Simulation summary

B2GP-PLYP-D3(BJ)//ωB97X-D3(BJ) predicts that gaseous Cr(C2H4)(CO)4 (name: tetracarbonyl(ethylene)chromium) (remark: not checked against measurements; the double hybrid and the other functionals disagree; a ground state's spin is unsure; spin-contaminated; this method's vertical and adiabatic electronic energies are in an impossible order, so at least one is poor) has an adiabatic ionization potential of 8.85 eV. ωB97M-V//ωB97X-D3(BJ) predicts that gaseous NbF3(NEtMe) (name: (ethylmethylamido)trifluoroniobium) (remark: not checked against measurements) has an adiabatic ionization potential of 6.89 eV. B2GP-PLYP-D3(BJ)//ωB97X-D3(BJ) predicts that gaseous TiCl3(dmp) (name: trichloro(3-dimethylaminopropyl)titanium) (remark: not checked against measurements; the ion is at best metastable) has an adiabatic ionization potential of 7.95 eV. B2GP-PLYP-D3(BJ)//ωB97X-D3(BJ) predicts that gaseous Co(EtCp)(OH) (name: (ethylcyclopentadienyl)(hydroxo)cobalt) (remark: not checked against measurements; a ground state's spin is unsure) has an adiabatic ionization potential of 6.72 eV. ωB97M-V//ωB97X-D3(BJ) gives gaseous Se(NH2)(NEt2) (name: amido(diethylamido)selenium) (remark: not checked against measurements; the ion is at best metastable) an adiabatic ionization potential of 7.24 eV, an AEA of -0.13 eV and an anion vertical detachment energy of 1.58 eV. r²SCAN-D4//ωB97X-D3(BJ) gives gaseous CoO(OH)2 (name: dihydroxooxocobalt) (remark: not checked against measurements; this method's vertical and adiabatic electronic energies are in an impossible order, so at least one is poor) an adiabatic ionisation energy to the rearranged cation of 10.74 eV. ωB97M-V//ωB97X-D3(BJ) gives gaseous CrO2(NMe2) (name: (dimethylamido)dioxochromium) (remark: not checked against measurements; spin-contaminated) an adiabatic ionization potential of 8.83 eV.